[HISS] SrMgAu₂Sn [I4̄m2]: density of states within about 0.2 eV of the Fermi level = 0.411 states/eV per atom
[HSE06] CoAu₅ [Cmmm] (remark: not the ground state): density of states within about 0.2 eV of the Fermi level = 0.250 states/eV per atom, spin polarisation near the Fermi level = -11.94 %, largest spin moment on one atom = 2.096 μB